Calculated properties

1. LaPbSbO$_{6}$ (P312), external pressure of 20 GPa: BLYP lowest q = 0 optical phonon frequency ν$_{opt}$ (minus sign if imaginary) -50.17 cm⁻¹, orientationally averaged electronic relative permittivity ε$_{r}$,∞ 4.482, orientationally averaged refractive index in the long-wavelength limit 2.117, Δn (n$_{e}$ − n$_{o}$) -0.176